Calculated properties

[DD-PBE0 on HSE06 geometries] alpha-quartz SiO2 in P3_221, fluorine–arsenic defect pair (F_{O}–As_{Si}), charge -1, spin 1/2, about C1 symmetry, nucleus: O with 1 Si at 1.58 Å and 1 As at 2.04 Å, 2.04 Å from the atom with the most spin (remark: this charge is never the stable one): isotropic ¹⁷O hyperfine coupling a = -35.6 MHz, axial ¹⁷O hyperfine coupling b (A∥ = a + 2b) = -10.5 MHz, net spin on the atom (in its Voronoi cell) = 0.068 electrons
[DD-PBE0 on HSE06 geometries] α-Al2O3 in R-3c, Cu on Al's site, charge -1, spin 1/2, about C1 symmetry, nucleus: O with 3 Al at 1.83 to 1.94 Å and 1 Cu at 1.92 Å, 1.92 Å from the atom with the most spin, mean of 2 alike: isotropic ¹⁷O hyperfine coupling a = -41.7 MHz, axial ¹⁷O hyperfine coupling b (A∥ = a + 2b) = -11.3 MHz, quadrupole coupling eQVzz/h of ¹⁷O = 2.35 MHz, net spin on the atom (in its Voronoi cell) = 0.058 electrons
[HSE] InGaZnO4 in P2/m, vacancy–tungsten defect pair (V_{Ga}–W_{In}), Ga and Zn ordered in rows, charge +1, spin 1/2, on the In site with 6 O at a mean 2.19 Å, about C1 symmetry, nucleus: O with 2 Ga at 1.88 to 1.91 Å and 1 Zn at 2.00 Å, 2.59 Å from the atom with the most spin (remark: not fully relaxed): isotropic ¹⁷O hyperfine coupling a = -7.08 MHz, axial ¹⁷O hyperfine coupling b (A∥ = a + 2b) = -6.80 MHz, quadrupole coupling eQVzz/h of ¹⁷O = 4.98 MHz, field-gradient asymmetry η = 0.58, net spin on the atom (in its Voronoi cell) = 0.034 electrons, net s spin on the atom (in its PAW sphere) = 0.001 electrons
[r2SCAN on HSE06 geometries] beta-Ga2O3 in C2/m, nitrogen interstitial (N_{i}), charge 0, spin 1/2, about C1 symmetry, nucleus: O with 3 Ga at 1.83 to 1.94 Å, 2.88 Å from the atom with the most spin (remark: in a test radical the isotropic part was over 25% off the all-electron value): isotropic ¹⁷O hyperfine coupling a = -6.69 MHz, axial ¹⁷O hyperfine coupling b (A∥ = a + 2b) = -2.53 MHz
[HSE] monoclinic HfO2, chromium at the hafnium position (Cr_{Hf}), charge -1, spin 3/2, about C1 symmetry, nucleus: O with 1 Cr at 2.09 Å and 3 Hf at 2.13 to 2.24 Å, 2.09 Å from the atom with the most spin: isotropic ¹⁷O hyperfine coupling a = 2.31 MHz, axial ¹⁷O hyperfine coupling b (A∥ = a + 2b) = 0.77 MHz, quadrupole coupling eQVzz/h of ¹⁷O = -1.75 MHz, field-gradient asymmetry η = 0.30, net spin on the atom (in its Voronoi cell) = 0.007 electrons, net s spin on the atom (in its PAW sphere) = -0.001 electrons
[r2SCAN on HSE06 geometries] β-Si3N4, oxygen interstitial (O_{i}), charge +1, spin 1/2, about C1 symmetry, nucleus: O with 1 N at 1.30 Å and 1 Si at 1.66 Å, part of the defect, 1.3 Å from the atom with the most spin (remark: in a test radical the isotropic part was over 25% off the all-electron value): isotropic ¹⁷O hyperfine coupling a = -63.6 MHz, axial ¹⁷O hyperfine coupling b (A∥ = a + 2b) = -38.8 MHz
[r2SCAN on HSE06 geometries] c-In2O3, vacancy on the indium sublattice (V_{In}), charge +2, spin 3/2, on the In site with 6 O at a mean 2.19 Å, about C2 symmetry, nucleus: O with 1 O at 1.31 Å and 1 In at 2.47 Å, 3.51 Å from the atom with the most spin, mean of 2 alike (remark: a lower, rearranged state exists; the state is in doubt; the ground state is unsure; in a test radical the isotropic part was over 25% off the all-electron value): isotropic ¹⁷O hyperfine coupling a = -23.2 MHz, axial ¹⁷O hyperfine coupling b (A∥ = a + 2b) = -27.3 MHz
[r2SCAN on HSE06 geometries] HfSiO4 in I41/amd, Ge on Hf's site, charge -1, spin 1/2, about C2v symmetry, nucleus: O with 1 Si at 1.63 Å, 1 Ge at 2.07 Å and 1 Hf at 2.23 Å, 2.07 Å from the atom with the most spin, mean of 2 alike (remark: this charge is never the stable one; in a test radical the isotropic part was over 25% off the all-electron value): isotropic ¹⁷O hyperfine coupling a = -102 MHz, axial ¹⁷O hyperfine coupling b (A∥ = a + 2b) = -12.7 MHz
[HSE] monoclinic ZrO2 in P2_1/c, vacancy–vacancy defect pair (V_{Zr}–V_{O}), charge -1, spin 1/2, on the O site with 3 Zr at a mean 2.09 Å, about C1 symmetry, nucleus: O with 2 Zr at 2.15 to 2.22 Å, with the most spin (remark: this charge is never the stable one): isotropic ¹⁷O hyperfine coupling a = -42.6 MHz, axial ¹⁷O hyperfine coupling b (A∥ = a + 2b) = -130 MHz, quadrupole coupling eQVzz/h of ¹⁷O = -15.4 MHz, field-gradient asymmetry η = 0.08, net spin on the atom (in its Voronoi cell) = 0.896 electrons, net s spin on the atom (in its PAW sphere) = 0.012 electrons
[DD-PBE0 on HSE06 geometries] Si2N2O in Cmc2_1, hydrogen–vacancy defect pair (H_{i}–V_{Si}), charge -2, spin 1/2, about C1 symmetry, nucleus: O with 2 Si at 1.62 to 1.63 Å, 2.7 Å from the atom with the most spin: isotropic ¹⁷O hyperfine coupling a = -2.73 MHz, axial ¹⁷O hyperfine coupling b (A∥ = a + 2b) = -1.82 MHz, quadrupole coupling eQVzz/h of ¹⁷O = -5.29 MHz, net spin on the atom (in its Voronoi cell) = 0.008 electrons
[HSE] zircon (ZrSiO4), vacancy on the silicon sublattice (V_{Si}), charge -1, spin 1/2, about C1 symmetry, nucleus: O with 1 O at 1.31 Å and 2 Zr at 2.20 to 2.32 Å, 1.31 Å from the atom with the most spin (remark: the state is in doubt): isotropic ¹⁷O hyperfine coupling a = -27.5 MHz, axial ¹⁷O hyperfine coupling b (A∥ = a + 2b) = -49.9 MHz, quadrupole coupling eQVzz/h of ¹⁷O = -13.8 MHz, field-gradient asymmetry η = 0.40, net spin on the atom (in its Voronoi cell) = 0.275 electrons, net s spin on the atom (in its PAW sphere) = 0.005 electrons
[DD-PBE0 on HSE06 geometries] wurtzite ZnO in P63mc, Se on O's site, charge +1, spin 1/2, about C1 symmetry, nucleus: O with 4 Zn at 1.95 to 1.99 Å, 3.29 Å from the atom with the most spin: isotropic ¹⁷O hyperfine coupling a = -8.55 MHz, axial ¹⁷O hyperfine coupling b (A∥ = a + 2b) = -7.38 MHz, quadrupole coupling eQVzz/h of ¹⁷O = -0.77 MHz, net spin on the atom (in its Voronoi cell) = 0.043 electrons
[HSE] argutite (GeO2), vacancy on the germanium sublattice (V_{Ge}), charge 0, spin 1, about Cs symmetry, nucleus: O with 1 O at 1.23 Å and 2 Ge at 2.13 to 2.17 Å, 1.23 Å from the atom with the most spin (remark: a lower, rearranged state exists; the state is in doubt; the ground state is unsure): isotropic ¹⁷O hyperfine coupling a = -21.2 MHz, axial ¹⁷O hyperfine coupling b (A∥ = a + 2b) = 23.3 MHz, quadrupole coupling eQVzz/h of ¹⁷O = -12.3 MHz, field-gradient asymmetry η = 0.53, net spin on the atom (in its Voronoi cell) = 0.489 electrons, net s spin on the atom (in its PAW sphere) = 0.007 electrons
[DD-PBE0 on HSE06 geometries] tetragonal SrTiO3 in I4/mcm, Al on Ti's site, charge 0, spin 1/2, about C1 symmetry, nucleus: O with 1 Al at 1.90 Å, 1 Ti at 1.96 Å and 4 Sr at 2.75 to 2.78 Å, 2.61 Å from the atom with the most spin (remark: this charge is never the stable one; some of the distortion may be the host's own): isotropic ¹⁷O hyperfine coupling a = -12.3 MHz, axial ¹⁷O hyperfine coupling b (A∥ = a + 2b) = -18.5 MHz, net spin on the atom (in its Voronoi cell) = 0.112 electrons
[r2SCAN on HSE06 geometries] ordered Hf0.5Zr0.5O2 in Pc, titanium at the hafnium position (Ti_{Hf}), polar orthorhombic phase, Hf and Zr in alternate (001) planes, charge +2, spin 1, about C1 symmetry, nucleus: O with 2 Zr at 2.19 to 2.31 Å, 1 Ti at 2.21 Å and 1 O at 2.49 Å, with the most spin (remark: a lower, rearranged state exists; in a test radical the isotropic part was over 25% off the all-electron value): isotropic ¹⁷O hyperfine coupling a = -46.2 MHz, axial ¹⁷O hyperfine coupling b (A∥ = a + 2b) = -57.7 MHz
[DD-PBE0 on HSE06 geometries] diamond (C), substitutional oxygen impurity (O_{C}), charge -1, spin 1/2, about Cs symmetry, nucleus: O with 2 C at 1.39 Å, part of the defect, 2.03 Å from the atom with the most spin: isotropic ¹⁷O hyperfine coupling a = -21.1 MHz, axial ¹⁷O hyperfine coupling b (A∥ = a + 2b) = -14.4 MHz, quadrupole coupling eQVzz/h of ¹⁷O = -12.5 MHz, net spin on the atom (in its Voronoi cell) = 0.096 electrons